Calculated properties

## In2AlNSb2 (Cm)
GGA-PBEsol results
mass density: 5.719 g/cc
average nearest-neighbor distance ⟨dNN⟩: 2.257 Å
a: 13.64 Å
lattice constant b: 4.131 Å
c: 5.798 Å
angle between the a and c axes of the conventional cell: 114.0 deg